First-principles data

GGA-PBEsol run on anatase TiO2 co-doped with 2 In and 1 Mo on Ti sites per 16 formula units, most favorable arrangement found, C2 symmetry, no external stress, a ≤ b in the ideal anatase frame (remark: the same calculation in PBEsol on the r2SCAN+rVV10 structure missed its lab check) finished: optical dielectric constant along the a axis = 6.42, b-axis optical permittivity = 6.42, electronic (ion-clamped) permittivity along c = 5.94
PBEsol on r²SCAN+rVV10 geometries run on perovskite BaTiO3 with 1 La for Ba and 1 Ga for Ti in 8 formula units, one quasi-random cell, stress-free, space group R3m, pseudocubic axes a ≤ b ≤ c (remark: this method missed its lab check) finished: optical dielectric constant along the a axis = 5.99, b-axis optical permittivity = 5.99, electronic (ion-clamped) permittivity along c = 5.99
DFT-LDA run on a (111) superlattice of perovskite SrZrO3 and BaZrO3, 3 and 1 cation planes in turn, stress-free, space group P21, pseudocubic axes a ≤ b ≤ c (remark: the same calculation in PBEsol on the r2SCAN+rVV10 structure missed its lab check) finished: optical dielectric constant along the a axis = 4.72, b-axis optical permittivity = 4.75, electronic (ion-clamped) permittivity along c = 4.75
DFT-LDA run on Sr4Ti3O10:K,Ta (RP structure, 1 K_Sr and 1 Ta_Ti per 2 f.u.), lowest-energy configuration found, zero stress, SG C2, ideal RP-cell axes a ≤ b (remark: the same calculation in PBEsol on the r2SCAN+rVV10 structure missed its lab check) finished: optical dielectric constant along the a axis = 5.48, b-axis optical permittivity = 5.48, electronic (ion-clamped) permittivity along c = 5.08
DFT-LDA run on rock-salt CaO with 8 Be for Ca in 16 formula units, one quasi-random cell, stress-free, space group P1, pseudocubic axes a ≤ b ≤ c (remark: the same calculation in PBEsol on the r2SCAN+rVV10 structure missed its lab check; the rock-salt cell is probably only metastable; the rock-salt cell is partly reconstructed) finished: optical dielectric constant along the a axis = 3.30, b-axis optical permittivity = 3.35, electronic (ion-clamped) permittivity along c = 3.34
GGA-PBEsol run on rock-salt CaO with 1 Mg for Ca in 16 formula units, stress-free, space group Im-3m, pseudocubic axes a ≤ b ≤ c (remark: the same calculation in PBEsol on the r2SCAN+rVV10 structure missed its lab check) finished: optical dielectric constant along the a axis = 3.84, b-axis optical permittivity = 3.84, electronic (ion-clamped) permittivity along c = 3.84
GGA-PBEsol run on SrHfO3 (perovskite, 8 f.u.) with W-for-Hf substitution (×1) and Sr vacancy (×1), zero-stress geometry in P1, lowest-energy atomic arrangement found, axes chosen so that apc ≤ bpc ≤ cpc (remark: the same calculation in PBEsol on the r2SCAN+rVV10 structure missed its lab check) finished: optical dielectric constant along the a axis = 4.59, b-axis optical permittivity = 4.58, electronic (ion-clamped) permittivity along c = 4.64
DFT-LDA run on rutile cell of 16 TiO2 formula units with 1 Ti replaced with Pb and 2 H inserted interstitially, lowest in energy of the arrangements tried, relaxed to σij = 0, P1 space group, indexed on the ideal rutile cell with a ≤ b (remark: the same calculation in PBEsol on the r2SCAN+rVV10 structure missed its lab check; the rutile cell can't hold a distortion that may lower it; the gap is narrow, which makes responses unsure) finished: optical dielectric constant along the a axis = 7.59, b-axis optical permittivity = 7.72, electronic (ion-clamped) permittivity along c = 8.51
DFT-LDA run on SrZrO3 (perovskite, 8 f.u.) with Na-for-Sr substitution (×2) and O vacancy (×1), configuration: lowest-energy found, stress: none, space group: Pm, axes: pseudocubic (a ≤ b ≤ c) (remark: the same calculation in PBEsol on the r2SCAN+rVV10 structure missed its lab check) finished: optical dielectric constant along the a axis = 4.54, b-axis optical permittivity = 4.54, electronic (ion-clamped) permittivity along c = 4.44